Calculated properties

r2SCAN+rVV10 gives the (010) surface of monoclinic Ni$_{3}$Cu$_{7}$ (C2/m) (7.1 Å slab) a work function of 4.81 eV.